Calculated properties

r2SCAN on HSE06 geometries predicts that interstitial Cu complexed with Ba replacing Hf in monoclinic HfO$_2$ (space group P2$_1$/c) (charge 0, spin 1/2, about C1 symmetry, nucleus: O with 1 Cu at 1.91 Å, 2 Hf at 2.11 to 2.13 Å and 1 Ba at 2.55 Å, 1.91 Å from the atom with the most spin) has a ¹⁷O quadrupole coupling constant of 4.99 MHz and a net unpaired spin inside the atomic Voronoi polyhedron of 0.107 electrons. r2SCAN on HSE06 geometries gives Sb replacing Hf in HfSiO$_4$ (space group I4$_1$/amd) (charge -2, spin 1/2, about D2d symmetry, nucleus: O with 1 Si at 1.61 Å and 1 Hf at 2.03 Å, 2.64 Å from the atom with the most spin, mean of 4 alike) (remark: this charge is never the stable one) a ¹⁷O quadrupole coupling constant of -3.73 MHz and a net unpaired spin inside the atomic Voronoi polyhedron of 0.079 electrons. r2SCAN on HSE06 geometries gives an O monovacancy in ZrSiO$_4$ (space group I4$_1$/amd) (charge +1, spin 1/2, about Cs symmetry, nucleus: O with 1 Si at 1.61 Å and 2 Zr at 2.15 to 2.30 Å, 1.61 Å from the atom with the most spin, mean of 2 alike) (remark: this charge is never the stable one) a ¹⁷O quadrupole coupling constant of -2.91 MHz and a net unpaired spin inside the atomic Voronoi polyhedron of 0.054 electrons. r2SCAN on HSE06 geometries predicts that Si replacing Al complexed with C replacing Al in α-Al$_2$O$_3$ (charge -1, spin 1/2, about C1 symmetry, nucleus: O with 3 Al at 1.76 to 1.84 Å, 2.29 Å from the atom with the most spin) has a ¹⁷O quadrupole coupling constant of 2.94 MHz and a net unpaired spin inside the atomic Voronoi polyhedron of 0.096 electrons.